Computed values

1. tetragonal TiZr$_{2}$Al (space group I4/mmm), in the unit cell of ScZr$_{2}$Al: optB88-vdW density of states N(E) averaged over approximately E$_{F}$ ± 0.2 eV 1.077 states/eV per atom, average v$_{F}$ 2.738 10⁵ m/s
2. tetragonal SrTiPt$_{2}$Al (space group I-4m2): DFT (PBEsol) density of states N(E) averaged over approximately E$_{F}$ ± 0.2 eV 1.041 states/eV per atom, Hill shear modulus 29.75 GPa, Hill Young's modulus E$_{H}$ 81.83 GPa, second-order elastic constant C$_{11}$ 127.1 GPa, second-order elastic constant C$_{12}$ 97.15 GPa, second-order elastic constant C$_{13}$ 94.42 GPa
3. hexagonal ZrRh$_{2}$ (space group P6$_{3}$/mmc), in the unit cell of NbRh$_{2}$: r²SCAN+rVV10 density of states N(E) averaged over approximately E$_{F}$ ± 0.2 eV 0.470 states/eV per atom
4. orthorhombic NbCoMo$_{4}$ (space group Cmm2), (001) biaxial strain, ε = +2.4%: SCAN density of states N(E) averaged over approximately E$_{F}$ ± 0.2 eV 0.734 states/eV per atom
5. cubic MgHf$_{3}$N$_{4}$ (space group Pm-3m): GAM density of states N(E) averaged over approximately E$_{F}$ ± 0.2 eV 0.155 states/eV per atom
6. tetragonal ScZrTi$_{2}$Sb$_{2}$ (space group I4mm): HSE06 hybrid DFT density of states N(E) averaged over approximately E$_{F}$ ± 0.2 eV 0.568 states/eV per atom, Hill shear modulus 61.00 GPa, Hill Young's modulus E$_{H}$ 155.3 GPa, second-order elastic constant C$_{11}$ 160.2 GPa, second-order elastic constant C$_{12}$ 91.72 GPa, second-order elastic constant C$_{13}$ 80.25 GPa
7. trigonal VMoSi$_{2}$C$_{4}$ (space group P3m1): r²SCAN-L density of states N(E) averaged over approximately E$_{F}$ ± 0.2 eV 0.452 states/eV per atom
8. orthorhombic Ge$_{8}$SiC (space group Imm2), (001) biaxial strain, ε = -3.6%: vdW-DF-C09 density of states N(E) averaged over approximately E$_{F}$ ± 0.2 eV 0.104 states/eV per atom, strain energy E$_{s}$ 24.38 meV/atom, average of the two in-plane principal stresses (tension taken as positive) -5.634 GPa
9. monoclinic WNb$_{2}$C$_{3}$ (space group Cm): HSE12 density of states N(E) averaged over approximately E$_{F}$ ± 0.2 eV 0.382 states/eV per atom
10. monoclinic Mg$_{2}$AgZn$_{2}$Hg (space group C2/m), under biaxial strain of +2.25% in the (001) plane, other dimensions fixed: DFT (PBEsol) density of states N(E) averaged over approximately E$_{F}$ ± 0.2 eV 0.283 states/eV per atom, average of the two in-plane principal stresses (tension taken as positive) 3.719 GPa
11. VRuPtAu (space group Pmmm), -1.5% biaxial strain in the (100) plane: r²SCAN+D3(BJ)-ATM (remark: doubtful) density of states N(E) averaged over approximately E$_{F}$ ± 0.2 eV 0.756 states/eV per atom, average v$_{F}$ 3.327 10⁵ m/s, electron spin polarization in an energy window around E$_{F}$ 72.62 %, highest spin moment of any atom 1.665 μB, strain energy E$_{s}$ 6.477 meV/atom, average of the two in-plane principal stresses (tension taken as positive) -4.892 GPa
12. MgTaGe (space group P4/nmm): r2SCAN meta-GGA density of states N(E) averaged over approximately E$_{F}$ ± 0.2 eV 0.363 states/eV per atom, intraband plasma frequency ω$_{p}$ (isotropic average) 3.930 eV, ω$_{p}$ (basal plane) 4.713 eV, c-axis unscreened plasma energy 1.389 eV, (ρλ)_avg over directions 20.05 10⁻¹⁶ Ω m², ρ$_{0λ}$ within the basal plane 14.37 10⁻¹⁶ Ω m²
13. La2AsTe (space group R-3m): HSE06 hybrid DFT density of states N(E) averaged over approximately E$_{F}$ ± 0.2 eV 0.365 states/eV per atom, average v$_{F}$ 6.437 10⁵ m/s, Hill shear modulus 35.90 GPa, Hill Young's modulus E$_{H}$ 90.74 GPa, second-order elastic constant C$_{11}$ 110.4 GPa, second-order elastic constant C$_{12}$ 33.19 GPa
14. rhombohedral HfMoC$_{2}$ (space group R3m): BLYP density of states N(E) averaged over approximately E$_{F}$ ± 0.2 eV 0.064 states/eV per atom
15. AgLaCu (space group P4/nmm), on the lattice of MgLaCu: DFT (PBEsol) density of states N(E) averaged over approximately E$_{F}$ ± 0.2 eV 0.909 states/eV per atom, intraband plasma frequency ω$_{p}$ (isotropic average) 4.114 eV, ω$_{p}$ (basal plane) 4.540 eV, c-axis unscreened plasma energy 3.093 eV, (ρλ)_avg over directions 12.60 10⁻¹⁶ Ω m², ρ$_{0λ}$ within the basal plane 10.41 10⁻¹⁶ Ω m²
16. rhombohedral In$_{5}$N$_{4}$P (space group R3m), at 10 gigapascals: r²SCAN+SOC density of states N(E) averaged over approximately E$_{F}$ ± 0.2 eV 0.060 states/eV per atom
17. tetragonal LaCo$_{2}$Ge$_{2}$ (space group I4/mmm): HISS density of states N(E) averaged over approximately E$_{F}$ ± 0.2 eV 0.244 states/eV per atom
18. Mo5Sn (space group Cmmm): r2SCAN meta-GGA density of states N(E) averaged over approximately E$_{F}$ ± 0.2 eV 0.850 states/eV per atom, intraband plasma frequency ω$_{p}$ (isotropic average) 4.677 eV, (ρλ)_avg over directions 9.324 10⁻¹⁶ Ω m²
19. monoclinic GeSi$_{3}$ (space group Cc), +3% uniaxial deformation along [100], cell otherwise fixed: GFN1-xTB (tight binding) density of states N(E) averaged over approximately E$_{F}$ ± 0.2 eV 0.103 states/eV per atom, strain energy E$_{s}$ 6.635 meV/atom, uniaxial stress σ (positive in tension) 3.217 GPa
20. MnP-type PtGe (space group Pnma), under biaxial strain of +1.5% in the (100) plane, other dimensions fixed: DFT-LDA density of states N(E) averaged over approximately E$_{F}$ ± 0.2 eV 0.286 states/eV per atom
21. tetragonal HfZr$_{3}$Zn$_{2}$ (space group P4mm): r²SCAN+rVV10 density of states N(E) averaged over approximately E$_{F}$ ± 0.2 eV 0.837 states/eV per atom
22. tetragonal TiAu$_{4}$ (space group I4/m), uniaxial [100] strain of -1.5%: r2SCAN meta-GGA density of states N(E) averaged over approximately E$_{F}$ ± 0.2 eV 0.637 states/eV per atom, strain energy E$_{s}$ 1.031 meV/atom, uniaxial stress σ (positive in tension) -1.233 GPa
23. SnSTe (space group C2/m), -0.8% biaxial strain in the (100) plane: rev-vdW-DF2 density of states N(E) averaged over approximately E$_{F}$ ± 0.2 eV 0.240 states/eV per atom, strain energy E$_{s}$ 0.861 meV/atom, average of the two in-plane principal stresses (tension taken as positive) -0.668 GPa
24. Ca6PtAg (space group Amm2), +0.75% uniaxial strain along [010]: HSE06 hybrid DFT density of states N(E) averaged over approximately E$_{F}$ ± 0.2 eV 0.603 states/eV per atom, strain energy E$_{s}$ 0.132 meV/atom, uniaxial stress σ (positive in tension) 0.172 GPa
25. trigonal ZrNbMo (space group P3m1): optPBE-vdW density of states N(E) averaged over approximately E$_{F}$ ± 0.2 eV 1.146 states/eV per atom, average v$_{F}$ 3.847 10⁵ m/s, intraband plasma frequency ω$_{p}$ (isotropic average) 5.875 eV, ω$_{p}$ (basal plane) 5.549 eV, c-axis unscreened plasma energy 6.478 eV, (ρλ)_avg over directions 7.248 10⁻¹⁶ Ω m²
26. tetragonal MgMoAu$_{2}$ (space group P4/mmm): HISS density of states N(E) averaged over approximately E$_{F}$ ± 0.2 eV 0.391 states/eV per atom, average v$_{F}$ 6.805 10⁵ m/s
27. tetragonal Au$_{2}$Ni$_{4}$In$_{2}$BC (space group I4/mmm): SOGGA11 density of states N(E) averaged over approximately E$_{F}$ ± 0.2 eV 0.466 states/eV per atom
28. rhombohedral Pt$_{4}$SiP (space group R-3m): r2SCAN meta-GGA density of states N(E) averaged over approximately E$_{F}$ ± 0.2 eV 0.736 states/eV per atom, intraband plasma frequency ω$_{p}$ (isotropic average) 5.801 eV, ω$_{p}$ (basal plane) 5.786 eV, c-axis unscreened plasma energy 5.830 eV, (ρλ)_avg over directions 8.239 10⁻¹⁶ Ω m², ρ$_{0λ}$ within the basal plane 8.225 10⁻¹⁶ Ω m²
29. orthorhombic Nb$_{2}$TiMo (space group Cmm2), in the unit cell of Nb$_{2}$WMo: DFT (PBEsol) density of states N(E) averaged over approximately E$_{F}$ ± 0.2 eV 1.290 states/eV per atom, average v$_{F}$ 3.460 10⁵ m/s, intraband plasma frequency ω$_{p}$ (isotropic average) 6.111 eV, (ρλ)_avg over directions 6.182 10⁻¹⁶ Ω m²
30. Sr2IrO3 (space group Immm), on the lattice of Ba2IrO3: HSE06 hybrid DFT density of states N(E) averaged over approximately E$_{F}$ ± 0.2 eV 0.237 states/eV per atom
31. HfTaGa (space group Fmmm): DFT-LDA density of states N(E) averaged over approximately E$_{F}$ ± 0.2 eV 0.435 states/eV per atom
32. cubic TiCuZnIn (space group F-43m): SCAN (remark: doubtful: the average over energy may be far from the value at the Fermi level itself, and can even change the other way) density of states N(E) averaged over approximately E$_{F}$ ± 0.2 eV 0.520 states/eV per atom